First-principles data

RuPb2 (space group I4/mcm), on the lattice of RuSn2 | hybrid DFT (HSE06) | average DOS within approximately ±0.4 eV of the Fermi level: 0.471 states/eV per atom | Γ-point frequency of the computational cell's topmost phonon branch: 238.8 cm⁻¹
tetragonal Ta3HfV2C6 (space group P4mm) | DFT (r2SCAN) | average DOS within approximately ±0.4 eV of the Fermi level: 0.444 states/eV per atom
trigonal HfZrTiTe6 (space group P312) | HSE06+D3(BJ) | average DOS within approximately ±0.4 eV of the Fermi level: 0.262 states/eV per atom
monoclinic ordered Hf0.5Zr0.5Au2CuZn2 (space group C2/m) | MS1 | average DOS within approximately ±0.4 eV of the Fermi level: 0.465 states/eV per atom
tetragonal V2Pd5Pt (space group I4/mmm) | DFT (PBEsol) | average DOS within approximately ±0.4 eV of the Fermi level: 1.008 states/eV per atom | spin polarization P close to the Fermi level: 73.32 % | G_Hill: 100.9 GPa | E_Hill: 263.0 GPa | Γ-point frequency of the computational cell's topmost phonon branch: 252.4 cm⁻¹ | maximum spin magnetic moment on a single atom: 1.312 μ_B
Nb10SnPb (space group C2/m), -0.75% uniaxial strain along [100] | DFT (r2SCAN) | average DOS within approximately ±0.4 eV of the Fermi level: 0.784 states/eV per atom | strain energy: 0.396 meV per atom | uniaxial stress (tension positive): -1.034 GPa
Mo6AlGe (space group Pm-3) | mBEEF | average DOS within approximately ±0.4 eV of the Fermi level: 0.448 states/eV per atom
monoclinic C2Si3 (space group Cm) | DFT (PBEsol) | average DOS within approximately ±0.4 eV of the Fermi level: 0.206 states/eV per atom | Γ-point frequency of the computational cell's topmost phonon branch: 1002 cm⁻¹